ZrTi3NbN5 (I4mm), under biaxial strain of +2.4% in the (001) plane, other dimensions fixed | CHGNet 0.3.0 (machine-learned potential) | E_strain: 17.34 meV atom⁻¹ | average in-plane stress (tensile positive): 10.67 GPa
InGaSe2 (P-3m1), +2.4% biaxial strain in the (0001) plane | DFT-LDA | E_strain: 8.152 meV atom⁻¹ | average in-plane stress (tensile positive): 2.096 GPa
SnSi3C2Ge2 (Pm), shear strain of +3% between the [001] and [010] directions | PET-OMAD-S (machine-learned potential) | E_strain: 1.609 meV atom⁻¹ | τ: 0.766 GPa
Zn7S4Se3 (R3m), +1.5% (0001) biaxial strain | PET-OMat-S (machine-learned potential) | E_strain: 3.939 meV atom⁻¹ | average in-plane stress (tensile positive): 1.892 GPa